First-principles data

Q: What does PBEsol give for Au<sub>Mn</sub><sup>0</sup> in AlAuFeMn in F-43m (32-atom cell, from the pure elements)?
A: The formation energy E<sub>f</sub> is 0.4 eV.

Q: What does PET-OMat-S (machine-learned potential) give for the (11-20) surface of TiNiSi4 in R-3m (9.1 Å film)?
A: The surface energy is 1.4 J/m².

Task: estimate the AM05 result for the (110) surface of HfNF in F-43m (12.7 Å film).
Answer: calculated E<sub>gap</sub> 3.3 eV

Q: What does MACE-MPA-0+D3(BJ) (machine-learned potential) give for CaSrLi<sub>8</sub>B<sub>4</sub>O<sub>12</sub> in P2/m?
A: The bulk elastic modulus is 81 GPa.

Q: What does PBEsol give for AlGa<sub>2</sub>As<sub>3</sub>(010) in Imm2 (12.1 Å film)?
A: The surface energy is 0.7 J/m².

Task: estimate the MACE-MPA-0 (machine-learned potential) result for Ti2N2O in Cmc21.
Answer: bulk elastic modulus 70 GPa

Task: estimate the PBEsol result for Cu<sub>Pt</sub> (site 3 of 4) in Pt<sub>4</sub>GeSi<sub>3</sub> in Pm (1 in 16).
Answer: unit-cell parameter a 5.612 Å, lattice constant b 3.619 Å, lattice constant c 5.956 Å, average distance from the dopant site to its 10 nearest neighbors 2.635 Å and change in average atomic volume -0.649 %

Task: estimate the r2SCAN result for a sheet of WHfSTe3 (remark: doubtful).
Answer: work function φ 5.0 eV